Simulation summary

CaF2 (Fm-3m), La on Ca's site next to O on F's site, charge 0, atom: Ca with 1 O at 2.31 Å and 7 F at 2.36 to 2.42 Å, 2.3 Å from the defect
functional: r2SCAN ΔSCF
remark: such values missed their lab check, which had only other elements
core-level Ca 2p binding-energy shift (relative to the perfect crystal): -0.59 eV
initial-state part of the Ca 2p shift (relative to the perfect crystal): -0.32 eV
final-state (screening) part of the Ca 2p shift (relative to the perfect crystal): -0.27 eV

adsorbate-free Cu(111), Si atom (bonded to 4 O) of intact adsorbed Si(OEt)4, coverage 0.67 per nm²
functional: RPBE ΔSCF on r2SCAN+rVV10 geometries
remark: its lab check passed, but had no case like this
core-level Si 2p3/2 binding energy (from the Fermi level, calibrated to one measured line): 102.91 eV

atomic H adsorbed on Al-terminated RuAl(100) precovered with 1.9 chd per nm², 1.61 nm² cell, chd: 1,3-cyclohexadiene
functional: rev-vdW-DF2
remark: this method missed its lab check on clean surfaces; the program warned about an electronic state
formation energy (against H2(g)): -0.24 eV

AlH(CH3)2 on Al/Ir-terminated IrAl(110) with 2.9 preadsorbed PF3 per nm², 1.02 nm² cell
functional: optB88-vdW//rev-vdW-DF2
remark: the same calculation in rev-vdW-DF2 missed its lab check on clean surfaces; a bond is so stretched that an adsorbate may be little more than its pieces
adsorption energy (negative if bound): -2.63 eV

4H-silicon carbide (P6_3mc, #186), fluorine–arsenic complex (FC–AsSi), 4H polytype, charge +1, spin 1/2, on the hexagonal site of Si and the quasi-cubic site of C, about C1 symmetry, nucleus: Si with 4 C at 1.88 to 1.90 Å, 3.11 Å from the atom with the most spin
functional: PBEsol on HSE06 geometries
net spin on the atom (in its Voronoi cell): 0.011 electrons

decomposition of SiH3CH3* to SiH2CH3* + H* over Ni/Si-terminated NiSi(111) in the presence of coadsorbed CO (8.6 nm⁻²), 1.16 nm² cell
functional: harmonic transition-state theory on r2SCAN+rVV10//rev-vdW-DF2
remark: the same calculation in rev-vdW-DF2 missed its lab check on clean surfaces' barriers; the surface itself rearranges; the layer rearranges into a higher form than its reference, and a lower one may exist
log10 of the backward rate constant in s⁻¹ (300 °C, per site at unit coverages): 3.8

substitutional Sb on the Si site at the Si-terminated CoSi2(111)/Ta-terminated WC-type TaN(0001) coincidence interface, substituting for Si 2.4 Å from the interface plane, one solute atom per 0.86 nm², matched at 7:12 surface cells, rotated by 10.9°, TaN strained by -2.2% and -2.2%
functional: r²SCAN
remark: not checked against measurements; an idealized interface, with no sites tried inside the TaN
segregation energy from a substitutional site in bulk CoSi2 (negative if bound): -0.17 eV

a-InGaZnO (In:Ga:Zn = 10:1:1), In atom (bonded to 6 O; to 5 O without the defect; 2.86 Å from the defect) at interstitial H (charge -1; as a hydroxyl; nearest metals Ga at 2.5 Å, In at 2.7 Å, In at 2.9 Å, In at 2.9 Å and In at 2.9 Å)
functional: HSE06 on r2SCAN geometries
remark: such values missed their lab check, which had only other elements; a learned potential made the glass; metals trap two of the electrons, and in HSE06 such forms are almost never as stable as charge +1
quadrupole coupling C_Q of ¹¹⁵In: -216 MHz